{"compound": "Ga₂AlAs₃", "space_group": "Imm2", "system": "under biaxial strain of +1% in the (001) plane", "method": "HSE06@PBE", "calculated min. direct gap [eV]": 1.554}